First-principles data

formula & symmetry & system & method & remark & surface energy γ [J/m²] \\
\hline
Pb2CGe & R3m & (11-20) surface, 4.0 Å film & PBEsol & - & 0.48 \\
Pr1 Rh2 Si2 & I4/mmm & (100) slab, 6.1 Å thick film & SevenNet-l3i5 (machine-learned potential) & - & 1.45 \\
Ge1 Sc2 & P4/nmm & (001) slab, 22.3 Å thick film & r2SCAN+rVV10 & - & 1.15 \\
As1 Sc4 Te3 & I4/mmm & (100) slab, 11.4 Å thick film & HSEsol & doubtful: it includes the strain energy of another functional's geometry & 0.48 \\
Ga1 Ni8 Pt2 & C2/m & (110) slab, 3.5 Å thick film & PBEsol & - & 2.56 \\
MgCdZnS3 & Imm2 & (100) surface, 7.9 Å film & MS2 & doubtful: it includes the strain energy of another functional's geometry & 0.50 \\
Ba1 Ca1 F2 & R-3m & (10-10) slab, 5.0 Å thick film & r2SCAN+SOC & - & 0.55 \\
Co2 Cu1 Ni2 & P-3m1 & (10-10) slab, 6.4 Å thick film & EAM (force field) & - & 2.16 \\
Fe5 Sc1 Ta4 & P4/mmm & (110) slab, 8.6 Å thick film & HSE06 & doubtful: it includes the strain energy of another functional's geometry & 2.41 \\
Ir2 Mo1 & I4$_{1}$/amd & (001) slab, 11.5 Å thick film & SevenNet-l3i5 (machine-learned potential) & - & 3.11 \\
C1 Sc2 Se1 & R3m & (11-20) slab, 5.6 Å thick film & LDA & - & 0.94 \\
Au1 Ba3 & Cmcm & (110) slab, 12.6 Å thick film & HSE06 & doubtful: it includes the strain energy of another functional's geometry & 0.40 \\
Ca1 Sn1 Zn1 & Pnma & (001) slab, 11.9 Å thick film & r2SCAN & - & 0.90 \\
layered antiperovskite Na$_{4}$OI$_{2}$ & - & (100) slab, 4.6 Å thick film & HISS & doubtful: it includes the strain energy of another functional's geometry & 0.26 \\
Cu1 Mg2 Ni1 & Fm-3m & (110) slab, 4.3 Å thick film & EAM (force field) & - & 0.51 \\
N2 O1 Ta1 Y1 & Pnma & (001) slab, 11.0 Å thick film & r2SCAN & - & 1.77 \\
Hf8Sn & I4/mmm & (110) surface, 13.4 Å film & HSE06 & doubtful: it includes the strain energy of another functional's geometry & 2.12 \\
Au2 Sn3 & R-3c & (11-20) slab, 10.9 Å thick film & HSE06 & doubtful: it includes the strain energy of another functional's geometry & 0.67 \\
Ag1 As1 O3 & C2/m & (110) slab, 4.1 Å thick film & MACE-MPA-0 (machine-learned potential) & - & 0.20 \\
In4 Rh3 & R-3m & (0001) slab, 7.2 Å thick film & r2SCAN+SOC & - & 1.10 \\
ullmannite-type IrBiTe & - & (001) slab, 9.8 Å thick film & HSE12 & doubtful: it includes the strain energy of another functional's geometry & 0.95 \\
Bi1 Ga1 Sn2 & I-42d & (110) slab, 4.5 Å thick film & PBEsol & - & 0.42 \\
In1 La1 Mg1 Zn2 & I-4m2 & (100) slab, 4.4 Å thick film & PET-MAD-S 1.6 (machine-learned potential) & - & 1.09 \\
V3Al & P4/mmm & (110) surface, 6.5 Å film & HSE06 & doubtful: it includes the strain energy of another functional's geometry & 2.63 \\